DFT results

[RPBE] diffusion of the Co vacancy along the coincidence interface of Si-terminated CoSi2(111) with β-Si3N4(0001), lattices matched 4:1 by surface cells, in-plane rotation 0°, Si₃N₄ lattice strained to fit by -1.2% and -1.2% (remark: the same calculation in r2SCAN missed its lab check; an idealized interface): point-defect segregation energy from bulk CoSi₂ (negative if exothermic) = -0.76 eV